Computed values

- α-Al2O3 (R-3c), Fe on Al's site, charge 0, spin 5/2, about C3 symmetry, nucleus: Al with 6 O at 1.86 to 1.97 Å, 2.71 Å from the atom with the most spin: PBEsol on HSE06 geometries e²qQ/h of ²⁷Al 2.07 MHz, integrated spin magnetization in the atom's Voronoi volume 0.000 electrons